Calculated properties

* HI on an otherwise clean W(110) surface, molecularly adsorbed at 0.88 per nm²: vdW-DF2 (remark: at best metastable, as a reacted form is lower in r2SCAN+rVV10) shortest bond from adsorbate I to surface W 3.05 Å